Q: What does r2SCAN+rVV10 give for amorphous Si95N5 at 2.297 g/cm³ (remark: a learned potential made the glass)?
A: The cv (harmonic, 100 K) is 0.290 kJ/(kg K), the cv (harmonic, 150 K) is 0.459 kJ/(kg K), the cv (harmonic, 200 K) is 0.583 kJ/(kg K), the cv (harmonic, 250 K) is 0.668 kJ/(kg K), the cv (harmonic, 300 K) is 0.726 kJ/(kg K) and the cv (harmonic, 400 K) is 0.796 kJ/(kg K).